r2SCAN gives SrBi$_{3}$CuS$_{6}$ (Pmc2$_{1}$, no. 26) a hole mass (along a) of 0.98 m_e, a hole mass (along c) of 4.2 m_e and a hole mass (along b) of 9.3 m_e.

r2SCAN+U gives Na$_{4}$Ni$_{5}$O$_{10}$ (P$\bar{1}$, no. 2) a hole mass (along a) of 2.9 m_e and a hole mass (at 16° from b) of 40 m_e.

r2SCAN+rVV10 gives NaTl$_{2}$GaI$_{4}$ (P2/m, no. 10) a hole mass (along b) of 0.29 m_e, a hole mass (at 18° from c) of 0.33 m_e and a hole mass (at 18° from the normal to the bc plane) of 0.41 m_e.

r2SCAN predicts that Sr$_{8}$Ni$_{3}$N$_{8}$ (C2/m, no. 12) has a hole mass (along b) of 0.79 m_e and a hole mass (along a) of 6.4 m_e.

r2SCAN predicts that ordered Ba$_{1.5}$Sr$_{0.5}$CaMoO$_{6}$ (P$\bar{4}$m2, no. 115) has a hole mass (in the ab plane) of 2.5 m_e and a hole mass (along c) of 2.6 m_e.

r2SCAN+rVV10 predicts that C2H9AsN4O4S (P-1) has a hole mass (at 3° from the normal to the ac plane) of 3.4 m_e and a hole mass (at 2° from a) of 9.6 m_e.

r2SCAN gives Ba$_{2}$Cd(OH)$_{6}$ (P2$_{1}$/c, no. 14) a hole mass (along b) of 4.1 m_e, a hole mass (at 10° from c) of 4.5 m_e and a hole mass (at 10° from the normal to the bc plane) of 9.9 m_e.

r2SCAN+rVV10 predicts that Na$_{2}$Se$_{2}$ (P$\bar{6}$2m, no. 189) has a hole mass (in the ab plane) of 1.9 m_e and a hole mass (along c) of 0.62 m_e.

r2SCAN predicts that Sc3NaRb2F12 (R-3m) has a hole mass (in the ab plane) of 18 m_e and a hole mass (along c) of 3.7 m_e.

r2SCAN+rVV10 gives CrF$_{6}$ (R$\bar{3}$, no. 148) a hole mass (in the ab plane) of 9.1 m_e and a hole mass (along c) of 26 m_e.

r2SCAN predicts that Na2Si3P3 (C2/m) has a hole mass (along a) of 0.29 m_e and a hole mass (along b) of 1.4 m_e.

r2SCAN gives ZnGeF$_{6}$ (R$\bar{3}$, no. 148) a hole mass (in the ab plane) of 8.2 m_e and a hole mass (along c) of 5.4 m_e.

r2SCAN+rVV10 predicts that AgPaSe$_{3}$ (C2/m, no. 12) has a hole mass (at 4° from [101]) of 0.59 m_e, a hole mass (along b) of 3.1 m_e and a hole mass (at 10° from [10−1]) of 5.5 m_e.

r2SCAN+U predicts that SrCr2O4 (Pnma) has a hole mass (along b) of 3.1 m_e, a hole mass (along a) of 9.3 m_e and a hole mass (along c) of 20 m_e.

r2SCAN+rVV10 gives PbCl$_{6}$F$_{2}$ (P$\bar{1}$, no. 2) a hole mass (along [110]) of 0.55 m_e and a hole mass (at 3° from the normal to the ab plane) of 26 m_e.

r2SCAN predicts that NaAmMo2O8 (I-4) has a hole mass (in the ab plane) of 23 m_e.

r2SCAN+rVV10 gives anorpiment (As$_{2}$S$_{3}$) a hole mass (at 24° from the normal to the ab plane) of 0.78 m_e, a hole mass (at 13° from the normal to the ac plane) of 1.5 m_e and a hole mass (at 16° from a) of 3.1 m_e.

r2SCAN gives Li$_{2}$CaTiO$_{4}$ (I$\bar{4}$2m, no. 121) a hole mass (in the ab plane) of 5.3 m_e and a hole mass (along c) of 2.5 m_e.

r2SCAN gives Gd$_{6}$TcO$_{12}$ (R$\bar{3}$, no. 148) a hole mass (in the ab plane) of 30 m_e and a hole mass (along c) of 3.7 m_e.

r2SCAN+rVV10 predicts that SrYAgTe$_{2}$S (Cmcm, no. 63) has a hole mass (along a) of 0.35 m_e, a hole mass (along b) of 0.55 m_e and a hole mass (along c) of 1.8 m_e.

r2SCAN gives AlK2RbF6 (P21/c) a hole mass (at 2° from the normal to the ab plane) of 12 m_e, a hole mass (along b) of 22 m_e and a hole mass (at 2° from a) of 36 m_e.

r2SCAN predicts that Mg3(AsO4)2 (Cmce) has a hole mass (along b) of 1.1 m_e, a hole mass (along a) of 9.1 m_e and a hole mass (along c) of 40 m_e.

r2SCAN+rVV10 predicts that 1T-Gd2CCl2 (P-3m1) has a hole mass (in the ab plane) of 1.2 m_e.

r2SCAN+rVV10 gives ordered Sr$_{0.5}$Ca$_{0.5}$P (P$\bar{6}$2m, no. 189) a hole mass (in the ab plane) of 0.76 m_e and a hole mass (along c) of 0.43 m_e.

r2SCAN gives wollastonite (CaSiO$_{3}$) (P$\bar{1}$, no. 2) a hole mass (at 15° from c) of 6.1 m_e and a hole mass (at 16° from the normal to the ac plane) of 12 m_e.

r2SCAN+U gives CdNiGa$_{4}$O$_{8}$ (R3m, no. 160) a hole mass (in the ab plane) of 5.7 m_e.

r2SCAN+rVV10 predicts that C7H7ClCuNO2 (P21/c) has a hole mass (along a) of 18 m_e.

r2SCAN+rVV10 predicts that Rb2InNpBr6 (P21/c) has a hole mass (at 2° from a) of 2.7 m_e, a hole mass (along b) of 3.0 m_e and a hole mass (at 2° from the normal to the ab plane) of 8.8 m_e.

r2SCAN+rVV10 predicts that RaSbO$_{2}$At (Cmcm, no. 63) has a hole mass (along c) of 1.6 m_e and a hole mass (along a) of 2.1 m_e.

r2SCAN gives Ba2Ir3O8 (C2/m) a hole mass (along b) of 1.4 m_e, a hole mass (at 2° from c) of 5.4 m_e and a hole mass (at 2° from the normal to the bc plane) of 17 m_e.

r2SCAN+rVV10 predicts that RbKCaCl$_{4}$ (I4mm, no. 107) has a hole mass (in the ab plane) of 5.3 m_e and a hole mass (along c) of 2.6 m_e.

r2SCAN gives Rb4IrO4 (I4/m) a hole mass (in the ab plane) of 29 m_e.